aminated (001)-oriented monoclinic HfO<sub>2</sub> with surface densities of 3.8 nm⁻² for bridging NH<sub>2</sub> and 3.8 nm⁻² for bridging OH, surface Hf atom (bonded to 5 O and N, and to Cl of the adsorbate; 1.2 Å below the adsorbate-free surface's top heavy atom) beside intact adsorbed MoO2Cl2, coverage 0.95 per nm²; HSE06 ΔSCF on r2SCAN+rVV10 geometries (remark: its lab check passed, but had no case like this; the surface is metastable, as it has a lower form; its calibration, in a metal, may not carry over; less sure for a transition metal in a compound); E<sub>B</sub>(Hf 4f7/2) (adsorbate-free surface E<sub>vac</sub> = 0, calibrated to one experimental line): 20.83 eV